Calculated properties

r2SCAN gives Pt6MgCa [Fm-3m, no. 225] a modulus of rigidity (G) of 71 GPa and a Young modulus of 189 GPa.
r2SCAN+rVV10 predicts that Au3Cs2Sb3 [C2, no. 5] has a modulus of rigidity (G) of 10 GPa and a Young modulus of 26 GPa.
r2SCAN gives HfZr3C2 [P-3m1] a modulus of rigidity (G) of 54 GPa and a Young modulus of 142 GPa.
r2SCAN+rVV10 gives CsSi [P42/nmc] a modulus of rigidity (G) of 7 GPa and a Young modulus of 17 GPa.